First-principles data

[AM05] ordered In0.6Al0.4As0.8Sb0.2 [R3m] (remark: doubtful: it includes the strain energy of another functional's geometry): enthalpy of formation = -0.21 eV atom⁻¹
[r2SCAN+D3(BJ)] AgGaTe2 [I-42d] (remark: doubtful: it includes the strain energy of another functional's geometry): enthalpy of formation = -0.31 eV atom⁻¹ [experimental value: formation enthalpy -140.2 kJ/mol]
[PBEsol] Nb3Ta2TiN6 [P3m1]: lowest optical phonon frequency at Γ (imaginary shown as negative) = 73.76 cm^-1, basal-plane ρe-ph at room temperature = 29.02 μΩ·cm, c-axis ρe-ph at room temperature = 100.6 μΩ·cm, electron-phonon coupling strength λ = 0.226, electron mean free path λ (300 K) = 10.38 nm
[HSE06] Ga4InAgS4Se4 [P-42m], +2.25% shear deformation between [110] and [001]: lowest optical phonon frequency at Γ (imaginary shown as negative) = 41.02 cm^-1
[B3LYP+SOC] CdRb2F2Br2 [I4/mmm], at the lattice parameters of Rb2CdF2Cl2: calculated band-gap energy = 4.58 eV
[PBEsol] AlTi [P6_3/mmc]: density of states within about 0.2 eV of the Fermi energy = 1.129 states/eV per atom, mean carrier speed at the Fermi energy = 3.181 10⁵ m/s
[HSE06] Nb2Ta2AsN3 [Pmm2]: enthalpy of formation = -0.88 eV atom⁻¹
[r2SCAN] GaZnLa [Imm2] (remark: doubtful): room-temperature resistivity = 91.0 μΩ·cm